{"compound": "reaction H2* → 2 H* on Co/Si-terminated CoSi(100) precovered with 13.7 Si per nm²", "system": "in-plane cell area 1.17 nm²", "method": "rev-vdW-DF2", "H···H distance in the TS, breaking bond [angstrom]": 1.00, "ν_imag of the transition state (magnitude, slab frozen) [cm⁻¹]": 926, "net atomic Bader charges summed over the adsorbate in the transition state [e]": -0.33, "ZPE difference between transition state and initial state [eV]": -0.02}
{"compound": "reaction H2* → 2 H* on Si-terminated tetragonal WSi2(112) precovered with 12.1 Si per nm²", "system": "in-plane cell area 1.24 nm²", "method": "rev-vdW-DF2", "remark": "the surface itself rearranges", "H···H distance in the TS, breaking bond [angstrom]": 1.18, "ν_imag of the transition state (magnitude, slab frozen) [cm⁻¹]": 945, "net atomic Bader charges summed over the adsorbate in the transition state [e]": -0.67, "ZPE difference between transition state and initial state [eV]": -0.04}
{"compound": "the reaction H2* → 2 H* on Mo(110) precovered with 1.7 acac per nm²", "system": "1.75 nm² cell, acac: acetylacetonate", "method": "rev-vdW-DF2", "remark": "the search may have missed a lower arrangement of the layer", "H···H distance in the TS, breaking bond [angstrom]": 1.03, "ν_imag of the transition state (magnitude, slab frozen) [cm⁻¹]": 661, "net atomic Bader charges summed over the adsorbate in the transition state [e]": -0.32, "ZPE difference between transition state and initial state [eV]": -0.10}